Formula & Space group & System & Theory & Remark & Result \\
\hline
bare Mo(110) & - & Mo(CO)6 adsorbed on a full inhibitor layer of isopropanol (bound by iPrOH → C3H7O* + ½ H2; 3.9 per nm²), less one molecule per cell,, 1.54 nm² cell & r²SCAN+rVV10 & not checked against measurements & molecular adsorption energy, E(surface + molecule) − E(surface) − E(molecule) -0.54 eV \\
zinc-blende BP & F-43m & vacancy on B's site, charge -3, no free-carrier scattering & r²SCAN + T-matrix and Boltzmann transport & this method missed its lab check on dopants that give free carriers; a lower structure may have been missed; this charge state may not be the stable one & defect density required to reduce the lattice thermal conductivity by 10% at 300 K 2.4e+18 cm⁻³; defect density required to reduce the lattice thermal conductivity by 50% at 300 K 4e+19 cm⁻³ \\